Simulation summary

We ran HSE06 on CoAl2Se4 (space group R-3m) and found that its theoretical energy gap is 2.0 eV.

When ReH2Cl6 (space group C2/c) is calculated with HSE06, the theoretical energy gap is 2.6 eV.

When RbMnTiCl6 (space group C2/c) is calculated with HSE06, the theoretical energy gap is 2.7 eV.

We ran HSE06 on CuCd2GaTe4 (space group I-42m) and found that its theoretical energy gap is 1.3 eV.

When FrBH4 (space group F-43m) is calculated with r²SCAN, the theoretical energy gap is 6.1 eV.

We ran r2SCAN+rVV10 on CsNa2PS4 (space group I-42m) and found that its theoretical energy gap is 3.0 eV.

When C12H8CdN10S2 (space group Aea2) is calculated with HSE06, the theoretical energy gap is 3.2 eV.

We ran HSE06 on (H3O)2H2P2O6 (space group Pccn) and found that its theoretical energy gap is 7.5 eV.

When Ti2NiZn (space group P4/mmm) is calculated with r²SCAN, the theoretical energy gap is 0.0 eV.

When HfCoCuSn (space group F-43m) is calculated with r²SCAN, the theoretical energy gap is 0.1 eV.

We ran HSE06 on C18H28Cl4N4O10S2Zn (space group P-1) and found that its theoretical energy gap is 4.4 eV.

When ZnAlF5 (space group Immm) is calculated with HSE06, the theoretical energy gap is 8.0 eV.

When Cr2FeAl (space group F-43m) is calculated with HSE06, the theoretical energy gap is 0.0 eV.

When Tl2CdBr8 (space group C2/m) is calculated with HSE06, the theoretical energy gap is 2.3 eV.

We ran r²SCAN on Li4MnNp3Se8 (space group R-3m) and found that its theoretical energy gap is 0.0 eV.

When Fr3As2Br9 (space group P-3m1) is calculated with r2SCAN+rVV10, the theoretical energy gap is 2.1 eV.